Computed values

When a (10-10) slab of 3R-AgInO2 (film thickness 5.7 Å) is calculated with WC (remark: doubtful: it includes the strain energy of another functional's geometry), the surface energy is 1.3 J/m2.